Simulation summary

According to r2SCAN+rVV10, a cubic AlSb(110)/orthorhombic SrTa<sub>2</sub>O<sub>6</sub>(001) stack has a work of separation of 0.61 J/m², a shortest distance across of 1.80 Å and an interface dipole of 1.34 eV. At the r2SCAN+rVV10 level, a hexagonal WS<sub>2</sub>(0001)/trigonal GaAsO<sub>4</sub>(0001) stack shows a work of separation of 0.30 J/m², a shortest distance across of 2.80 Å and an interface dipole of -0.47 eV. According to r2SCAN+rVV10 with HSE06 band edges, tetragonal ZnSiAs<sub>2</sub>(100) deposited on cubic Ge(100), coincidence cell 3 (remark: this method missed its lab check) has a valence offset (film less substrate) of -0.46 eV and a conduction offset (film less substrate) of 0.57 eV. According to r2SCAN+rVV10, an orthorhombic V<sub>2</sub>B<sub>3</sub>(010)/cubic ZrO<sub>2</sub>(111) stack has a shortest distance across of 1.97 Å and an interface dipole of -0.30 eV. At the r2SCAN+rVV10 with HSE06 band edges level, hexagonal Zn(0001)/tetragonal PbTiO<sub>3</sub>(210) (remark: this method failed a lab check: a barrier's change between two metals on one substrate) shows an electron barrier of 0.53 eV and a hole barrier of 2.33 eV. According to r2SCAN+rVV10, a cubic LiGa(110)/rhombohedral LaAlO<sub>3</sub>(11-20) stack has a shortest distance across of 1.77 Å and an interface dipole of 1.02 eV. According to r2SCAN with HSE06 band edges, AlGaN<sub>2</sub>(0001) with a TiCr<sub>2</sub> overlayer (remark: this method failed its lab check) has an electron barrier of 1.08 eV and a hole barrier of 3.10 eV. At the DFT (r2SCAN) level, Pt/GaN junction, Pt(001) on GaN(0001), with C_N at the interface (1.42×10¹⁴ atoms/cm²) (remark: an idealized interface; this method failed its lab check on Si and Ge) shows an energy relative to the main interface site (in place of N, in the interior of GaN) of 0.72 eV, an energy relative to the main interface site (in place of N, in the sixth atomic layer of GaN) of 0.65 eV, an energy relative to the main interface site (in place of N, in the fourth atomic layer of GaN) of 0.53 eV, an energy relative to the main interface site (in place of N, in the second atomic layer of GaN) of 0.00 eV and an energy relative to the main interface site (in place of N, in the interface) of 0.12 eV.